DFT results

## a-InGaZnO (In:Ga:Zn = 3:1:1), O atom (bonded to 3 In; 3.48 Å from the defect) at an O vacancy (charge 0; the missing O was bonded to 3 In and 1 Ga; nearest metals In at 1.7 Å, Ga at 1.7 Å, In at 2.6 Å, In at 2.8 Å and In at 3.5 Å)
LAK on r²SCAN geometries results
remark: such values missed their lab check; a learned potential made the glass
quadrupole coupling C_Q of ¹⁷O: 5.36 MHz

## amorphous In-Zn oxide (In:Zn = 1:3), O atom (bonded to 1 In and 3 Zn; 2.81 Å from the defect) at an O vacancy holding one H (charge -1; as H on metal; the missing O was bonded to 1 In and 3 Zn; nearest metals Zn at 1.5 Å, Zn at 1.7 Å, Zn at 1.8 Å, Zn at 2.6 Å and Zn at 2.9 Å)
DFT (r2SCAN) results
remark: such values missed their lab check; a learned potential made the glass; metals trap two of the electrons, and in HSE06 such forms are almost never as stable as charge +1
quadrupole coupling C_Q of ¹⁷O: -1.41 MHz
field-gradient asymmetry η: 0.67

## InGaZnO4 (amorphous, low density, 4.75 g/cm³), O atom (bonded to 2 In, 1 Ga and 1 Zn; 1.93 Å from the defect) at interstitial H (charge -1; as a hydroxyl; nearest metals Zn at 2.3 Å, In at 2.6 Å, In at 2.7 Å, In at 2.8 Å and Ga at 2.9 Å)
DFT (r2SCAN) results
remark: such values missed their lab check; a learned potential made the glass; metals trap two of the electrons, and in HSE06 such forms are almost never as stable as charge +1; includes a lasting rearrangement of the glass
quadrupole coupling C_Q of ¹⁷O: 2.64 MHz
field-gradient asymmetry η: 0.70

## a-InGaZnO (In:Ga:Zn = 4:1:1), O atom (bonded to 3 In and 1 Ga; 2.64 Å from the defect) at interstitial H (charge -1; as a hydroxyl; nearest metals Zn at 2.3 Å, Ga at 2.5 Å, In at 2.5 Å, Zn at 2.7 Å and Ga at 2.8 Å)
DFT (r2SCAN) results
remark: such values missed their lab check; a learned potential made the glass; it may ionize in a larger cell; metals trap two of the electrons, and in HSE06 such forms are almost never as stable as charge +1
quadrupole coupling C_Q of ¹⁷O: -2.77 MHz
field-gradient asymmetry η: 0.37

## a-InGaZnO (In:Ga:Zn = 1:1:4), O atom (bonded to 1 In, 1 Ga and 2 Zn; 3.23 Å from the defect) at an O vacancy (charge +2; the missing O was bonded to 4 Zn; nearest metals Zn at 2.0 Å, Zn at 2.1 Å, Zn at 2.2 Å, Zn at 2.8 Å and Zn at 3.3 Å)
LAK on r²SCAN geometries results
remark: such values missed their lab check; a learned potential made the glass; the sign means little, as η is near 1
quadrupole coupling C_Q of ¹⁷O: 2.10 MHz

## non-crystalline Ga2O3, O atom (bonded to 3 Ga at 1.83 to 2.02 Å), defect-free, melt-quenched sample 2
HSE06 on r²SCAN geometries results
remark: such values missed their lab check; a learned potential made the glass
quadrupole coupling C_Q of ¹⁷O: 6.00 MHz

## a-InGaZnO (In:Ga:Zn = 5:1:3), O atom (bonded to 2 In and 1 Zn; 3.15 Å from the defect) at an O vacancy holding one H (charge +1; as H on metal; the missing O was bonded to 1 Ga and 2 Zn; nearest metals Ga at 1.8 Å, Zn at 2.0 Å, Zn at 2.3 Å, Zn at 2.9 Å and Zn at 3.2 Å)
DFT (r2SCAN) results
remark: such values missed their lab check; a learned potential made the glass
quadrupole coupling C_Q of ¹⁷O: 5.66 MHz
field-gradient asymmetry η: 0.55

## amorphous In-Zn mixed oxide with a molar In-to-Zn ratio of 1:1, O atom (bonded to 4 In; 2.92 Å from the defect) at interstitial H (charge -1; as H on metal; nearest metals Zn at 1.7 Å, In at 1.8 Å, Zn at 2.5 Å, In at 2.8 Å and Zn at 3.3 Å)
DFT (r2SCAN) results
remark: such values missed their lab check; a learned potential made the glass; usually not the lowest form at this charge
quadrupole coupling C_Q of ¹⁷O: 2.02 MHz
field-gradient asymmetry η: 0.25